Simulation summary

wurtzite AlN co-doped with 12.5% Mg and 12.5% Hf on the cation sublattice, with the dopants filling adjacent basal planes one after another, fully relaxed Al36Mg6Hf6N48 supercell; r2SCAN+rVV10; mass density: 4.421 g cm⁻³; effective polar phonon frequency normal to the c axis: 622 cm⁻¹; effective polar phonon frequency along the c axis: 591 cm⁻¹
t-ZrO2:Nd (P42/nmc) with 12.5% Nd on the cation sublattice and 3.12% charge-compensating V_O on the O sublattice, zero pressure, one Zr28Nd4O62 SQS; r2SCAN+rVV10; mass density: 6.223 g cm⁻³; effective frequency of the polar lattice vibrations: 243 cm⁻¹
iridium monosilicide (Pnma, #62), randomly located oxygen interstitial defects (O_i), c = 6.0/100 per lattice site; PBEsol; ρ: 12.5 g cm⁻³; volume change relative to the perfect crystal with the same number of lattice sites (uncertainty at least 0.5 percentage points): 5.3 %
t-HfO2:Ca (P42/nmc) with 6.25% Ca on the cation sublattice and 3.12% charge-compensating V_O on the O sublattice, zero pressure, one Hf30Ca2O62 SQS; r2SCAN+rVV10 (remark: the tetragonal cell is distorted, and is tetragonal only on average); mass density: 10.038 g cm⁻³; effective frequency of the polar lattice vibrations: 254 cm⁻¹
solid V(NMe2)4, molecular crystal, space group P-1, 4 formula units per primitive cell; rev-vdW-DF2; ρ: 1.181 g cm⁻³; lowest zone-center optical phonon frequency: 25 cm⁻¹
amorphous In2O3; r2SCAN+rVV10 (remark: a learned potential made the glass); mass density: 7.13 g cm⁻³
t-Hf0.5Zr0.5O2:Be (P42/nmc) with 3.12% Be on the cation sublattice and 1.56% charge-compensating V_O on the O sublattice, coherent with the (111) plane of the polar phase at 0% biaxial strain, in its own most stable orientation, one SQS supercell (Zr16Hf15BeO63); r2SCAN+rVV10 (remark: the tetragonal cell is distorted, and is tetragonal only on average); mass density: 8.047 g cm⁻³; effective frequency of the polar lattice vibrations: 170 cm⁻¹
solid Zn(C10H18NO)2 (C10H18NO has SMILES CCC(CC)N=C(C)C=C(C)[O-]), molecular crystal, space group P21/c, 4 formula units per primitive cell; rev-vdW-DF2; ρ: 1.282 g cm⁻³; unit-cell length along the unique axis: 12.491 Å
SiCO glass without hydrogen (carbon content 9 at.%, represented by Si42C10O64), across 5 models of 116 atoms each; r2SCAN+rVV10 (remark: the glass is a bond-switching model); density: 2.39 g/cm³
germanium-doped tetragonal-phase Hf0.5Zr0.5O2 (P42/nmc), doping level 6.25% of cation sites, coherent with the (111) plane of the polar phase at 0% biaxial strain, in its own most stable orientation, one SQS supercell (Hf15Zr15Ge2O64); r2SCAN+rVV10; mass density: 8.138 g cm⁻³; effective frequency of the polar lattice vibrations: 194 cm⁻¹
solid Cu2(C9H19N2O)2 (C9H19N2O has SMILES CCOC(=NC(C)C)[N-]C(C)C), crystalline molecular solid, P21/c symmetry, primitive-cell Z = 2; rev-vdW-DF2; ρ: 1.395 g cm⁻³; unit-cell length along the unique axis: 16.107 Å; lowest zone-center optical phonon frequency: 21 cm⁻¹
polar orthorhombic (Pca21) ZrO2 with In on 12.5% of the cation sites and compensating vacancies on 3.12% of the O sites, zero pressure, one Zr28In4O62 SQS; r2SCAN+rVV10; mass density: 6.086 g cm⁻³; effective frequency of the polar lattice vibrations: 289 cm⁻¹
tantalum(IV) carbide (Fm-3m, #225), randomly distributed O_C substitutional defects, defect-to-lattice-site ratio 5.8:100, corresponding to 12% of the carbon positions; PBEsol; ρ: 14.6 g cm⁻³; volume change relative to the perfect crystal with the same number of lattice sites (uncertainty at least 0.5 percentage points): 0.6 %
nickel monosilicide (Pnma, #62), randomly distributed B_Si substitutional defects, defect-to-lattice-site ratio 6.2:100, corresponding to 12% of the silicon positions; PBEsol (remark: a cell changed shape, which a film might not allow); ρ: 6.18 g cm⁻³; volume change relative to the perfect crystal with the same number of lattice sites (uncertainty at least 0.5 percentage points): -3.9 %
t-ZrO2:Y (P42/nmc) with 6.25% Y on the cation sublattice and 1.56% charge-compensating V_O on the O sublattice, coherent with the (001) plane of the polar phase at -2% biaxial strain, in its own most stable orientation, one SQS supercell (Zr30Y2O63); r2SCAN+rVV10; mass density: 6.154 g cm⁻³; effective frequency of the polar lattice vibrations: 253 cm⁻¹
Zn-Ta co-doped wurtzite AlN with 4.17% Zn and 2.08% Ta on the cation sites, zero pressure, one Al45Zn2TaN48 SQS; r2SCAN+rVV10; mass density: 3.620 g cm⁻³; effective polar phonon frequency normal to the c axis: 661 cm⁻¹; effective polar phonon frequency along the c axis: 601 cm⁻¹